Simulation summary

When moschelite (HgI) (P = 2 GPa) is calculated with vdW-DF-cx, the hole mass (harmonic mean over directions) is 0.389 m_e.

When MgPbO2 [Amm2] is calculated with PBE+D3(BJ), the hole mass (harmonic mean over directions) is 0.728 m_e.

We ran DFT (PBEsol) on Ba2ZrSnO6 [P4/mmm] (+1.5% uniaxial strain parallel to [001]) (remark: without LO-TO splitting) and found that its highest zone-center phonon frequency is 667 cm⁻¹.

When BiNbO4 [Cmmm] is calculated with PET-OMAD-S (machine-learned potential), the bulk modulus is 154 GPa.